CaGe(BO3)2 (R-3), Sb on Ge's site by r2SCAN with HSE06 band edges → (1-/1+) CTL above the VBM 4.45 eV, (1-/1+) CTL below the CBM 2.25 eV
h-boron nitride, N(B) center by r2SCAN (remark: the host may rearrange around N_B(-1)) → (1-/0) CTL above the VBM 4.44 eV
Sn7TiO16 (Immm, no. 71), N(O) center, site 8l at 0 0.19 0.12 by HSE06 (remark: further charges may be stable) → (1-/0) CTL above the VBM 2.06 eV, (1-/0) CTL below the CBM 1.33 eV
rutile titanium dioxide (P42/mnm, no. 136), Mg(Ti)–Ga(Ti) center by HSE06 (remark: sensitive to the host's soft mode; the host may rearrange around Ga_Ti–Mg_Ti(+2); Ga_Ti–Mg_Ti(0) may not be converged) → (0/2+) CTL above the VBM 0.26 eV, (0/2+) CTL below the CBM 3.13 eV